{"formula": "cubic HfO₂", "xc": "r²SCAN", "effective mass of electrons [m_0]": 0.85}
{"formula": "Mg2GeO4", "sg": "P-3m1", "case": "-0.8% uniaxial strain along [11-20]", "xc": "r²SCAN", "effective mass of electrons [m_0]": 0.40}
{"formula": "InCr₃O₄Cl₄", "case": "2D sheet, isotropic in-plane strain of +1.5%", "xc": "GGA-PBEsol", "effective mass of electrons [m_0]": 0.79}
{"formula": "KScTi2O6", "sg": "Fm-3m", "xc": "mBJ", "effective mass of electrons [m_0]": 0.88}